First-principles data

DFT (PBEsol) gives randomly placed Re atoms on Rh sites in Rh (space group Fm-3m) (12.0 per 100 lattice sites) a typical d_NN(Re–Re) of 2.69 angstrom, a typical interatomic distance from rhenium to the closest rhodium atom of 2.63 angstrom and a typical d_NN(Rh–Rh) of 2.65 angstrom.